Simulation summary

Formula; Symmetry; Method; Density of states within about 0.2 eV of the Fermi energy [states/eV per atom]
SnSi2; I41/amd; r2SCAN; 0.296